DFT results

crystal	system	method	remark	binding energy (positive if bound) relative to 4 separate atoms of interstitial H 8.1 Å into the Si0.5Ge0.5 (Fermi level at the VBM of Si0.5Ge0.5) [eV]
Ge vacancy with added 4 H near the interface of pseudomorphic Si0.5Ge0.5 on Si(001)	3.5 Å from interface 1 on the Si0.5Ge0.5 side	r2SCAN	one site in one model; a nearby site is lower; a lower state of another sort isn't counted; not checked against measurements	7.75